Computed values

formula & system & functional & remark & reaction energy with each species adsorbed separately [eV] \\
\hline
the reaction H2* → 2 H* on Mo(110) precovered with 2.3 C6H6 per nm² & 1.75 nm² cell & r²SCAN+rVV10//rev-vdW-DF2 & not checked against measurements & -1.02 \\